Crystal; System; Method; Remark; Result
a free-standing (111) film of 5 cation layers cut from monoclinic (P21/c) Hf0.5Zr0.5O2; Hf and Zr in alternate planes, with 2 H2O taken up on each face per 49 Å² cell; r2SCAN+rVV10; "not checked against measurements; sensitive to the arrangement of H; the k-mesh can miss a band edge"; "ionisation energy (face with the higher vacuum level) 6.85 eV; ionisation energy (face with the lower vacuum level) 6.81 eV; electron affinity (face with the higher vacuum level) 2.46 eV; electron affinity (face with the lower vacuum level) 2.42 eV; calculated band gap (counting any surface states) 4.4 eV"
a free-standing (110) film of 5 cation layers cut from polar orthorhombic (Pmn21) HfO2; indexed on a 3.4 × 5.1 × 3.8 Å cell, bare; r2SCAN+rVV10; "the same calculation in HSE06 missed its lab check; the k-mesh can miss a band edge"; ionisation energy (from the bulk band edge, mean of both faces) 7.18 eV
a free-standing (001) film of 6 cation layers cut from monoclinic (P21/c) ZrO2; with 1 NH3 taken up on each face per 27 Å² cell; HSE06 on r2SCAN+rVV10 geometries; "this method missed its lab check; sensitive to the arrangement of H; the k-mesh can miss a band edge"; ionisation energy (from the bulk band edge, mean of both faces) 7.22 eV
freestanding Ga₂O₃ membrane with (100) faces and 6 cation layers, taken from the β polymorph (C2/m); indexing cell 12.2 × 3.0 × 5.8 Å, surface cell 2×1, HF coverage per face: 4 per 35 Å²; r2SCAN+rVV10; "not checked against measurements; some molecules are loosely bound and turn easily; sensitive to the arrangement of H; the k-mesh can miss a band edge"; "ionisation energy (mean of both faces) 8.32 eV; electron affinity (mean of both faces) 5.19 eV; calculated band gap (counting any surface states) 3.1 eV"
isolated MgO(100) slab of 9 cation planes built from the B1 (Fm-3m) phase; zero adsorbate coverage; r2SCAN+rVV10; "not checked against measurements; the k-mesh can miss a band edge"; "ionisation energy (mean of both faces) 5.48 eV; electron affinity (mean of both faces) 1.20 eV; calculated band gap (counting any surface states) 4.3 eV"
free-standing (110) film of 5 cation layers cut from zinc blende (F-43m) GaN; 4.5 x 4.5 x 4.5 Å reference cell for hkl, uncovered surfaces; one-shot HSE06 on r2SCAN+rVV10 orbitals and geometries; "this method missed its lab check; the k-mesh can miss a band edge"; ionisation energy (from the bulk band edge, mean of both faces) 6.80 eV